{"formula": "glassy Ge0.18Si0.14As0.27Te0.336Se0.074", "xc": "HSE06 hybrid DFT", "remark": "a learned potential made the glass", "calculated band gap excluding tail states [eV]": 1.50}
{"formula": "amorphous As24Ge11.5S38.7Te25.8", "xc": "HSE06 hybrid DFT", "remark": "a learned potential made the glass", "calculated band gap excluding tail states [eV]": 1.98}
{"formula": "glassy Ge0.15Sb0.22S0.63", "xc": "HSE06 hybrid DFT", "remark": "a learned potential made the glass", "calculated band gap excluding tail states [eV]": 2.82}
{"formula": "glassy Ge0.35As0.25S0.4", "xc": "r2SCAN+D3", "remark": "a learned potential made the glass", "calculated band gap excluding tail states [eV]": 1.54}
{"formula": "glassy Ga0.1Ge0.115Sb0.24Se0.196S0.349", "xc": "r2SCAN+D3", "remark": "a learned potential made the glass", "calculated band gap excluding tail states [eV]": 1.63}
{"formula": "glassy As–S (40 at.% As and 60 at.% S)", "xc": "HSE06 hybrid DFT", "remark": "a learned potential made the glass", "calculated band gap excluding tail states [eV]": 2.65}
{"formula": "amorphous Ge25As9S66", "xc": "HSE06 hybrid DFT", "remark": "a learned potential made the glass", "calculated band gap excluding tail states [eV]": 3.12}
{"formula": "glassy Ge0.24As0.18Te0.139Se0.441", "xc": "HSE06 hybrid DFT", "remark": "a learned potential made the glass", "calculated band gap excluding tail states [eV]": 1.84}
{"formula": "glassy Ga0.12Ge0.33Si0.15S0.4", "xc": "HSE06 hybrid DFT", "remark": "a learned potential made the glass", "calculated band gap excluding tail states [eV]": 2.00}
{"formula": "glassy Ge0.2Sb0.24S0.56", "xc": "HSE06 hybrid DFT", "remark": "a learned potential made the glass", "calculated band gap excluding tail states [eV]": 2.20}
{"formula": "glassy Ge0.07As0.27S0.66", "xc": "HSE06 hybrid DFT", "remark": "a learned potential made the glass", "calculated band gap excluding tail states [eV]": 2.88}
{"formula": "glassy Ga0.15Ge0.25Si0.05S0.55", "xc": "HSE06 hybrid DFT", "remark": "a learned potential made the glass", "calculated band gap excluding tail states [eV]": 2.65}
{"formula": "glassy Ga0.15Ge0.4Sb0.05S0.4", "xc": "HSE06 hybrid DFT", "remark": "a learned potential made the glass", "calculated band gap excluding tail states [eV]": 1.74}
{"formula": "glassy Sb0.15Te0.85", "xc": "HSE06 hybrid DFT", "remark": "a learned potential made the glass", "calculated band gap excluding tail states [eV]": 1.00}
{"formula": "glassy Ga0.14Ge0.32S0.54", "xc": "HSE06 hybrid DFT", "remark": "a learned potential made the glass", "calculated band gap excluding tail states [eV]": 2.55}
{"formula": "glassy Ge0.18Si0.06Te0.57Se0.19", "xc": "HSE06 hybrid DFT", "remark": "a learned potential made the glass", "calculated band gap excluding tail states [eV]": 1.45}
{"formula": "amorphous Ge35As24S41", "xc": "r2SCAN+D3", "remark": "a learned potential made the glass", "calculated band gap excluding tail states [eV]": 1.62}
{"formula": "glassy Ga0.15Ge0.4S0.45", "xc": "HSE06 hybrid DFT", "remark": "a learned potential made the glass", "calculated band gap excluding tail states [eV]": 2.03}
{"formula": "glassy Ge0.05Si0.2S0.75", "xc": "r2SCAN+D3", "remark": "a learned potential made the glass", "calculated band gap excluding tail states [eV]": 2.84}
{"formula": "amorphous Sb24Ge11.5Se38.1S26.4", "xc": "HSE06 hybrid DFT", "remark": "a learned potential made the glass", "calculated band gap excluding tail states [eV]": 2.34}
{"formula": "glassy Ge0.115As0.24Se0.232S0.413", "xc": "HSE06 hybrid DFT", "remark": "a learned potential made the glass", "calculated band gap excluding tail states [eV]": 2.68}
{"formula": "amorphous Ge29As24S47", "xc": "HSE06 hybrid DFT", "remark": "a learned potential made the glass", "calculated band gap excluding tail states [eV]": 2.29}
{"formula": "glassy Ge0.13Si0.07S0.8", "xc": "HSE06 hybrid DFT", "remark": "a learned potential made the glass", "calculated band gap excluding tail states [eV]": 3.37}
{"formula": "glassy Ge0.115As0.24Sb0.245Se0.4", "xc": "HSE06 hybrid DFT", "remark": "a learned potential made the glass", "calculated band gap excluding tail states [eV]": 1.63}